DFT results

- CaK2H4 (I4/mmm): r²SCAN distance between the nearest calcium and hydrogen atoms 2.20 Å, distance between the nearest potassium and hydrogen atoms 2.69 Å